When the recoil ejection of Al from the surface of bare NiAl(110) (kick along the outward normal to the Al atom, which has 6 Al-Ni and 4 Al-Al bonds to the surface and is outermost, 0.92 nm² cell at 0 K, one trajectory after a recoil of 6.623 eV) is calculated with r2SCAN molecular dynamics, the out-of-plane kinetic energy of the aluminum atom at 7.91 fs is 6.19 eV, the out-of-plane kinetic energy of the aluminum atom at 16.28 fs is 5.24 eV, the out-of-plane kinetic energy of the aluminum atom at 23.92 fs is 4.29 eV, the out-of-plane kinetic energy of the aluminum atom at 34.25 fs is 3.26 eV, the out-of-plane kinetic energy of the aluminum atom at 46.12 fs is 2.47 eV and the out-of-plane kinetic energy of the aluminum atom at 57.36 fs is 1.93 eV.